Q: What does HSE06 give for C5Nb4Ti [R-3m]?
A: The calculated electronic band gap is 0.00 eV.

Q: What does LDA give for Cl2Po [P4/mmm] (P4/mmm symmetry prior to optimization)?
A: The calculated electronic band gap is 0.00 eV.

Q: What does HSE06 give for CoC4N2H4Cl2 [Cmmm]?
A: The calculated electronic band gap is 2.04 eV.

Q: What does r2SCAN+D3(BJ) give for C5H6N2O5 [P-1] (at a pressure of 6 GPa)?
A: The calculated electronic band gap is 2.49 eV.

Task: estimate the HSE06 result for AgAlGeS4 [I-4] (-1% strain applied along the [001] axis).
Answer: calculated electronic band gap 3.27 eV

Q: What does LAK give for Pt2S2Se4Ti [P-3m1] ((0001) in-plane biaxial strain of +2%)?
A: The calculated electronic band gap is 0.00 eV.

Task: estimate the HSE06 result for Mg2PbTe4Zn [Pm] (in the Mg2HgZnTe4 lattice).
Answer: calculated electronic band gap 0.93 eV

Q: What does HSE06 give for ordered SnS1.5Te0.5 [P3m1]?
A: The calculated electronic band gap is 0.00 eV.

Task: estimate the TASK result for carbon dioxide phase I.
Answer: calculated electronic band gap 9.75 eV

Q: What does HSE06 give for NbSbTiZr [I4/mmm]?
A: The calculated electronic band gap is 0.00 eV.

Task: estimate the HSE06+D3 result for C2H8ClNOGe [P-1].
Answer: calculated electronic band gap 5.32 eV

Q: What does HSE06 give for HgLiPtV [F-43m] (in the LiVPtZn lattice)?
A: The calculated electronic band gap is 0.94 eV.